With r2SCAN, we obtain for AlAg2CuY4 in #166 a DOS at the Fermi level of 0.68 per eV per atom.